α-Al2O3(0001) (hydroxylated, bridging OH: 15.3 nm⁻²), band of the bend of CH bonded to two C and Ru (mixed with the bend of OH bonded to two Al; the 5th highest in wavenumber of 5 such; 6 modes per cell) at the reacting site after the step O-H* + RuCp2 → O-Ru(C5H5)* + CpH, 1.4 nm² cell
functional: PBEsol
remark: not checked against measurements; the product may have lower forms; rough, from few k-points
infrared intensity per cell, sum of the two in-plane polarizations: 360 km/mol